DFT results

Task: estimate the TASK result for a near-interface O vacancy with 2 N substituting for 2 adjacent O in model 2 of a-SiO$_{2}$ on a-InGaZnO$_{4}$ (0.5 Å into the amorphous InGaZnO4 from interface 2) (remark: one site in one model; a metastable level in HSE06; the glass itself may hold the carrier; the defect moves or rebonds away from this site; includes a wider rearrangement of the stack; an unsure charge correction; the same calculation in HSE06 missed its lab check).
Answer: E$_{t}$ − E$_{v}$ (+3/+2), a-InGaZnO$_{4}$ 0.58 eV

Task: estimate the HISS result for S-decorated O vacancy near the interface of amorphous Al$_{2}$O$_{3}$ on amorphous InGaZnO$_{4}$ (0.7 Å into the amorphous InGaZnO4 from interface 2) (remark: one site in one model; a metastable level in HSE06; the same calculation in HSE06 missed its lab check).
Answer: E$_{t}$ − E$_{v}$ (+1/0), a-InGaZnO$_{4}$ 1.36 eV